Nb, V_Nb-mediated Re_Nb diffusion, path: the lowest for long-range travel; GGA-PBEsol (remark: this method missed its lab check); lowest principal value of the saddle's elastic dipole less the ground state's orientation average (positive if it expands the crystal): -3.2 eV; middle principal value of the saddle's elastic dipole less the ground state's orientation average (positive if it expands the crystal): 1.9 eV; highest principal value of the saddle's elastic dipole less the ground state's orientation average (positive if it expands the crystal): 1.9 eV
hydrogen transfer from adsorbed Ta(NH)Cl4 to the N-terminated ε-TaN(10-11) surface to form adsorbed TaNCl4; harmonic transition-state theory on r²SCAN+rVV10//rev-vdW-DF2 (remark: the same calculation in rev-vdW-DF2 missed its lab check on barriers; a bond is so stretched that an adsorbate may be little more than its pieces; the barrier may be far too high, as the path may not begin at the reactant's lowest pose); log10 of the forward rate constant in s⁻¹ (200 °C): -7.6; log10 of the forward rate constant in s⁻¹ (300 °C): -4.1; log10 of the forward rate constant in s⁻¹ (400 °C): -1.7
Ni-doped Mo(110) (one substitutional dopant, site 2.1 Å below the surface); rev-vdW-DF2 (remark: this method missed its lab check on pure metals); substitution energy (Ni taken from ferromagnetic solid Ni, Mo returned to solid Mo): 0.78 eV; segregation energy (from the like site 4.4 Å deep, negative if this site is favored): -0.07 eV
ferroelectric LiNbO3, lithium-site carbon; r2SCAN meta-GGA (remark: this charge state isn't settled); distance from the C atom to its nearest neighbour, O (charge +3): 1.30 Å; displacement of the C atom from the lattice site (charge +3): 0.70 Å; distance from the C atom to its nearest neighbour, O (charge +1): 1.41 Å; displacement of the C atom from the lattice site (charge +1): 1.99 Å
wurtzite AlN alloyed with B and Lu at 16.7% and 16.7% of the cation sites, respectively, stress-free, one quasi-random Al32B8Lu8N48 cell; HSE06 hybrid DFT (remark: the same calculation in r2SCAN+rVV10 missed its lab check); optical permittivity perpendicular to c: 4.67; optical permittivity along c: 4.79
adlayer of iPr-dad on Al/Co-terminated CoAl(110), 1.6 nm² cell, iPr-dad: 1,4-diisopropyl-1,4-diazabutadiene; r²SCAN+rVV10//rev-vdW-DF2 (remark: not checked against measurements; a forced packing, past saturation; the energy of spin polarization is rev-vdW-DF2's; the slab's lower magnetic state isn't used); mean adsorption energy per adsorbate (negative if bound) (2.5 per nm²): -2.25 eV
HfZrO4 (P-1), Er on Hf's site, an ordered alloy; HSE06 hybrid DFT; distance from the Er atom to its nearest neighbour, O (charge +1): 2.17 Å; displacement of the Er atom from the lattice site (charge +1): 0.17 Å; distance from the Er atom to its nearest neighbour, O (charge -1): 2.17 Å; displacement of the Er atom from the lattice site (charge -1): 0.03 Å
substitutional Mn on the Se site in freestanding 2H-WSe2 monolayer; rev-vdW-DF2; most stable charge with Fermi level in mid gap: 0.00 e
the reaction RhCl(PF3)2* + AlH2* → Rh(PF3)2* + AlH2Cl* on Al/Rh-terminated RhAl(110); harmonic transition-state theory on r²SCAN+rVV10//rev-vdW-DF2 (remark: the same calculation in rev-vdW-DF2 missed its lab check on barriers; the barrier may be far too high, as the path may not begin at the reactant's lowest pose; no saddle was found on the path); log10 of the forward rate constant in s⁻¹ (200 °C, per site at unit coverages): 4.7; log10 of the forward rate constant in s⁻¹ (300 °C, per site at unit coverages): 6.3; log10 of the forward rate constant in s⁻¹ (400 °C, per site at unit coverages): 7.3; log10 of the backward rate constant in s⁻¹ (300 °C, per site at unit coverages): -7.8
6-atom manganese nucleus on α-cristobalite SiO2(101) bearing 4.9 single (non-geminal) silanols per nm², lowest heaped or upright form; r²SCAN+rVV10 (remark: may include a change of the surface itself; its magnetic state differs between methods); shortest Mn-Mn distance within the cluster: 2.55 Å; shortest distance to a surface O atom: 2.12 Å; net Bader charge on the cluster: 0.16 e; net Hirshfeld spin moment on the cluster: 16.0 μB; adhesion energy against the free cluster frozen in this shape (positive if bound): 1.50 eV
Co substituting for Si at the Σ3 (112)[1-10] symmetric tilt grain boundary in fluorite CoSi2, 2.89 solute atoms per nm²; PBEsol + Landauer transport (remark: the same calculation in r2SCAN missed its lab check on pure metals' clean boundaries; what a magnetic solute adds depends strongly on the functional; the functionals differ on the solute's moment; may not be converged; its magnetic state is unsure); specific resistance of one spin channel alone (spin up): 4.14 fΩ m²; specific resistance of one spin channel alone (spin down): 4.14 fΩ m²
the gas-phase protolysis CoCl2 + N2H4 → Co(NH2NH)Cl + HCl; CCSD(T)//ωB97X-D3(BJ) (remark: the same calculation in ωB97M-V missed its lab check on transition metals' reaction enthalpies); reaction enthalpy at 298 K: 62.2 kJ/mol
Si2N2O (Cmc21), vacancy of O next to interstitial H, charge +1, Cs symmetry, atom: the defect's H, with 2 Si as neighbours; r2SCAN meta-GGA (remark: the H fills the vacancy); on-site force constant (stiffest axis, with all other atoms held): 8.39 eV/Å²; on-site force constant (middle axis, with all other atoms held): 2.94 eV/Å²; on-site force constant (softest axis, with all other atoms held): 2.68 eV/Å²; harmonic zero-point energy with H less that with D: 58 meV
isolated system of one neutral boron atom and one neutral krypton atom, lowest electronic state found, relative to the separate atoms; scalar-relativistic CCSD(T) (remark: not checked against measurements); interaction energy (0.9 Å apart): 68.99 eV; interaction energy (1 Å apart): 45.10 eV; interaction energy (1.1 Å apart): 29.45 eV; interaction energy (1.2 Å apart): 19.34 eV; interaction energy (1.3 Å apart): 12.85 eV; interaction energy (1.4 Å apart): 8.693 eV
MgO, oxygen vacancy next to an oxygen vacancy, charge +1, spin 1/2, about D2h symmetry, nucleus: Mg with 5 O at 2.05 to 2.10 Å, 3.09 Å from the atom with the most spin, mean of 4 alike; DD-PBE0 on HSE06 geometries; quadrupole coupling eQVzz/h of ²⁵Mg: 4.60 MHz; net spin on the atom (in its Voronoi cell): 0.075 electrons
diffusion of B in bulk bcc W; RPBE (remark: the same calculation in r2SCAN missed its lab check); energy of the substitutional B above the most stable state of B there: 0.55 eV; energy of the interstitial B above the most stable state of B there: 0.00 eV